compound, symmetry, method, remark, energy of mixing from SrSnO3 and SrZrO3 in the Imma structure [meV/atom]
SnZrSr2O6, C2/m, optB86b-vdW, doubtful: it includes the strain energy of another functional's geometry, -17.35